Calculated properties

DFT-PBEsol gives Ga3AlP4 (space group I-42m, #121) a cell volume per atom of 20.2 Å³/atom.